1. tetragonal CdRb2Cl2Br2 (No. 139): PET-OMat-S+D3(BJ) (machine-learned potential) shear modulus (Hill average) 7.07 GPa, Young's modulus (Hill average) 18.98 GPa, elastic constant C11 39.35 GPa, elastic constant C12 9.79 GPa, elastic constant C13 11.66 GPa, elastic constant C33 35.58 GPa
2. rhombohedral GaAlSrB2O7 (No. 146), +3% biaxial strain parallel to (0001): r²SCAN lowest optical phonon at the zone centre (negative if imaginary) 40.29 cm⁻¹